We ran r²SCAN on HSE06 geometries on Zr at the Hf position complexed with Si at the Hf position in orthorhombic HfO$_{2}$ (hafnium oxide) (space group Pca2$_{1}$, no. 29) (charge -1, spin 1/2, about C1 symmetry, nucleus: O with 1 Si at 1.71 Å and 2 Hf at 2.11 to 2.23 Å, 1.71 Å from the atom with the most spin) (remark: the electron may be partly the host's own; in a test radical the isotropic part was over 25% off the all-electron value) and found that its ¹⁷O isotropic hyperfine coupling constant is -53.5 MHz and its anisotropic ¹⁷O hyperfine coupling constant b (A∥ = a + 2b) is -7.51 MHz.
We ran DD-PBE0 on HSE06 geometries on Mg on Ge's site in α-quartz GeO2 (space group P3121) (charge +1, spin 3/2, about C2 symmetry, nucleus: O with 2 Ge at 1.73 to 1.75 Å, 2.68 Å from the atom with the most spin, mean of 2 alike) (remark: a lower, rearranged state exists; the ground state is unsure) and found that its ¹⁷O isotropic hyperfine coupling constant is -1.85 MHz, its anisotropic ¹⁷O hyperfine coupling constant b (A∥ = a + 2b) is -2.36 MHz, its ¹⁷O nuclear quadrupole coupling e²Qq/h is -7.30 MHz and its net spin within the atom's Voronoi cell is 0.034 electrons.
When Ga at the Zr position complexed with Cl at the O position in monoclinic ZrO$_{2}$ (charge +1, spin 1/2, on the O site with 3 Zr at a mean 2.09 Å, about C1 symmetry, nucleus: O with 1 Ga at 1.89 Å and 2 Zr at 2.10 to 2.13 Å, 2.72 Å from the atom with the most spin) is calculated with PBEsol on HSE06 geometries (remark: this charge is never the stable one), the ¹⁷O isotropic hyperfine coupling constant is -2.62 MHz, the anisotropic ¹⁷O hyperfine coupling constant b (A∥ = a + 2b) is -4.60 MHz, the ¹⁷O nuclear quadrupole coupling e²Qq/h is -3.37 MHz and the net spin within the atom's Voronoi cell is 0.027 electrons.
We ran PBEsol on HSE06 geometries on C on O's site next to Ga on Al's site in alpha-Al2O3 (space group R-3c) (charge +1, spin 1/2, about C1 symmetry, nucleus: O with 4 Al at 1.83 to 1.99 Å, 2.74 Å from the atom with the most spin) (remark: this charge is never the stable one) and found that its ¹⁷O isotropic hyperfine coupling constant is -7.56 MHz, its anisotropic ¹⁷O hyperfine coupling constant b (A∥ = a + 2b) is -4.63 MHz, its ¹⁷O nuclear quadrupole coupling e²Qq/h is 2.27 MHz and its net spin within the atom's Voronoi cell is 0.028 electrons.